- monoclinic Ag₂CO₃: r2SCAN+rVV10 B0 75 GPa
- La2ZnO4 in Cmce, (131) surface: r2SCAN surface energy σ 0.97 J m-2
- Zr5GaSb3 in P63/mcm: r2SCAN calculated electronic band gap 0.00 eV
- TiLiNa₂F₆ in P2₁/c, monoclinic: r2SCAN+U (remark: the magnetic order is undecided) total magnetic moment per atom 0.10 μB per atom
- Cu₂AgAsTe₄ in I-42m, tetragonal: r2SCAN+rVV10 B0 56 GPa
- LiNbO3-type TiZnO₃: r2SCAN+U B0 198 GPa
- Si₂TeS₂ in Cc, monoclinic: r2SCAN ε_elec from r2SCAN 5.99
- Nd3FeO6 in Cmc21: r2SCAN+U (remark: 4f levels left out) calculated electronic band gap 3.18 eV